First-principles data

Ba3IrCl2 (C2/m, #12) was studied in r²SCAN+rVV10, where its bare conduction-electron plasma energy Ep equals 1.17 eV, its minimum unscreened ħω_p over polarizations equals 1.05 eV, its lowest plasmon energy equals 10.17 eV, its solar absorptance at zero transmittance equals 74 %, its luminous transmittance of a 10 nm thick film equals 55 % and its hyperbolic bandwidth equals 0.06 eV.

Within DFT-r2SCAN, NbV4Mo (F-43m, #216) is found to have a V–V nearest-neighbor distance of 2.49 Å, a nearest-neighbour Nb–V distance of 2.92 Å and a nearest-neighbour V–Mo distance of 2.92 Å.

Within DFT-r2SCAN, Na3Np2HfS6 (C2/m, #12) is found to have a Hf-site Vzz of -5.19 ×10²¹ V/m², a η of the EFG at Hf of 0.14, a modulus of the hafnium nuclear quadrupole coupling e²Qq/h of 423 MHz and a highest-frequency Hf NQR line of 90.4 MHz.

LaNiCuSn2 (P4/nmm) was studied in DFT-r2SCAN, where its La 5d projected DOS at the Fermi level (states/eV per La atom) equals 0.59, its La 4f projected DOS at the Fermi level (states/eV per La atom) equals 0.091, its Ni 3d projected DOS at the Fermi level (states/eV per Ni atom) equals 0.47, its Cu 3d projected DOS at the Fermi level (states/eV per Cu atom) equals 0.093, its Sn 5s projected DOS at the Fermi level (states/eV per Sn atom) equals 0.033 and its Sn 5p projected DOS at the Fermi level (states/eV per Sn atom) equals 0.32.